DFT results

r²SCAN gives FeGaO₄ [I4₁md, no. 109] (-0.8% equibiaxial strain in (001)) a maximum site-projected spin moment of 2.290 μ_B, a ΔE vs. the undeformed cell of 1.442 meV per atom and a ⟨σ∥⟩ (tension positive) of -3.076 GPa. HSE06 gives CaFeNiSi₂ [I-4m2, no. 119] (-1% equibiaxial strain in (001)) a theoretical energy band gap of 0.0 eV. HSE06 gives pyrochlore Bi₂Sn₂O₇ (+2% equibiaxial strain in (110), other strain components zero) a theoretical direct band gap of 4.157 eV, a ΔE vs. the undeformed cell of 12.52 meV per atom and a ⟨σ∥⟩ (tension positive) of 7.425 GPa. GGA-PBEsol predicts that chalcopyrite ZnGeP₂ [I-42d, no. 122] (-1.5% equibiaxial strain in (110)) has a theoretical energy band gap of 1.0 eV. In the lab, unstrained ZnGeP2 (chalcopyrite, I-42d) shows a band gap of 2.1 eV. r2SCAN-L gives YNi₂Mg₃ [P6/mmm, no. 191] an average volume per atom of 18 Å³ per atom. HSEsol gives Rb₃IrH₆ [Fm-3m, no. 225] (under 3 GPa pressure) a photon energy at which the absorption coefficient reaches 10 μm⁻¹ of 5.795 eV, a power reflection coefficient at 589 nm of 9.259 %, a refractive index at a wavelength of 589 nm of 1.875, an extinction coefficient k at 589 nm of 0.000, a refractive index at a wavelength of 193 nm of 2.997 and an extinction coefficient k at 193 nm of 1.144. PET-MAD-S 1.6+D3(BJ) (machine-learned potential) gives Rb₂Na₂Au₂SbP [Pm, no. 6] a shear modulus (VRH average) of 9.64 GPa, a Young's modulus E in the Hill approximation of 25.84 GPa, a Poisson's ratio (Hill) of 0.340, a polycrystalline P-wave velocity of 2.649 km/s, a transverse acoustic velocity vT in polycrystalline form of 1.305 km/s and a Debye temperature (elastic) of 143.7 K. GGA-PBEsol gives Cu₃Co₄Ag [Cm, no. 8] an E_form of 0.2 eV/atom.